{"compound": "manganese iron germanide Mn4FeGe3", "space_group": "P-31m, no. 162", "method": "r²SCAN", "local magnetic moment on Fe [μB]": 2.20, "local magnetic moment on Ge [μB]": -0.16}